DFT results

Crystal, Symmetry, System, Method, Result
double perovskite NiMnIn2O6, -, -, r²SCAN+U, shear modulus 87 GPa; elastic modulus 227 GPa
Cs4CI3, R-3m, (11-20) surface, DFT (r2SCAN), surface energy per unit area 0.13 J m-2
tetragonal Ac2FeAlO6, P4/nbm, -, r²SCAN+U, magnetic moment per atom 0.00 μB per atom
cubic WRe, Fd-3m, -, DFT (r2SCAN), enthalpy of formation 0.11 eV/atom